EtOH adsorbed on fluorinated bixbyite In2O3(111), with 10.1 F per nm² (undissociated, 0.56 molecules/nm²) was studied in ωB97M-V//r2SCAN+rVV10 (remark: not checked against measurements; one of several forms of this termination; a bond of the surface opens), where its adsorbate binding energy Eb (more negative = stronger binding) equals -1.58 eV.